First-principles data

HSE06 predicts that monoclinic Y₆CTe₃Se₂ in C2/m, no. 12 has a calculated electronic band gap of 0.0 eV.
HSE06 predicts that orthorhombic HgPaCl₄ in Imma, no. 74 has a calculated electronic band gap of 2.2 eV.
HSE06 gives hexagonal BaO in P6₃/mmc, no. 194 a calculated electronic band gap of 3.7 eV. In experiments on BaO (cubic, Fm-3m), the band gap is 3.8 eV (300 K).
r²SCAN gives monoclinic Tl₃Sc₂VS₆ in C2/m, no. 12 a calculated electronic band gap of 0.2 eV.
r²SCAN+rVV10 gives monoclinic MnFeSb₆ in C2/m, no. 12 a calculated electronic band gap of 0.0 eV.
HSE06 gives triclinic C₆H₂₀CuMnO₁₆ in P1̄, no. 2 a calculated electronic band gap of 3.7 eV.
HSE06 predicts that triclinic LaBN₂ in P1̄, no. 2 has a calculated electronic band gap of 3.2 eV.
HSE06 gives SrBOF3 in P21/c a calculated electronic band gap of 8.9 eV.
HSE06 gives C8H10N6O2 in P21/c a calculated electronic band gap of 3.7 eV.
HSE06 gives Rb2GdScS4 in P-3m1 a calculated electronic band gap of 3.0 eV.
HSE06 predicts that K3PoS2 in P-62m has a calculated electronic band gap of 0.0 eV.
HSE06 gives tetragonal Fr₃PaF₈ in I4/mmm, no. 139 a calculated electronic band gap of 6.7 eV.
r²SCAN predicts that monoclinic K₃Y₂ScO₆ in C2/m, no. 12 has a calculated electronic band gap of 4.4 eV.
HSE06 predicts that orthorhombic Ni₂NbBO₆ in Pnma, no. 62 has a calculated electronic band gap of 4.4 eV.
HSE06 gives monoclinic Ca₃Nd₂PuN₆ in C2/m, no. 12 (remark: 4f levels left out) a calculated electronic band gap of 1.3 eV.
HSE06 gives MgZn2Te3 in Cc a calculated electronic band gap of 2.6 eV.